Compound  Space group  Method  zz component of the F electric-field-gradient tensor in its principal axis system [×10²¹ V/m²]  Electric field gradient asymmetry η at the fluorine nucleus
F4 Li1 Tl1  I41/a  r²SCAN  -8.09  0.81